First-principles data

| crystal | space group | functional | magnetic moment [μB per atom] |
|---|---|---|---|
| Fe$_{4}$HfSc | No. 216 | r2SCAN | 1.17 |
| CeCN$_{2}$F | No. 63 | r2SCAN | 0.00 |
| Na₃PuSb₂Te₆ | C2/m, monoclinic | r²SCAN+rVV10 | 0.42 |
| N$_{2}$H$_{7}$VO$_{5}$P | No. 4 | r²SCAN+U+rVV10 | 0.06 |
| PuCu$_{2}$K$_{2}$Se$_{4}$ | No. 12 | r²SCAN+rVV10 | 0.00 |
| Na2Cu(C5O5)2·6H2O | P-1 | r²SCAN+rVV10 | 0.02 |
| NiCo3F8 | P1 | r²SCAN+U | 0.00 |
| IrCoCl$_{6}$ | No. 1 | r²SCAN+U+rVV10 | 0.25 |